DFT results

With r2SCAN+D3(BJ), we obtain for BiSb3Te4S2 [Pm] a volume of 30.4 Å³/atom.

Calculations on CdPtSn2O6 [Cmmm] (-0.75% uniaxial strain along [001]) with DFT-HSE06 yield a volume of 12.5 Å³/atom.

Calculations on NaLaAuAs [F-43m] with DFT-r2SCAN yield a volume of 24.1 Å³/atom.

With r2SCAN+rVV10, we obtain for NbVW2 [Fm-3m] a volume of 15.6 Å³/atom.

With HSE12s, we obtain for ordered Sn₀.₂₅Si₀.₇₅ [#166] (+3% biaxial strain in the (0001) plane) a volume of 24.5 Å³/atom.

With DFT-PBEsol, we obtain for AlGaIn₂SbP₃ [#6] a volume of 24.7 Å³/atom.

With DFT-PBEsol, we obtain for RuPbTeO₆ [#149] (+1% biaxial strain in the (0001) plane) a volume of 14.3 Å³/atom.

With HSEsol+SOC, we obtain for CuAgPd [#156] a volume of 14.3 Å³/atom.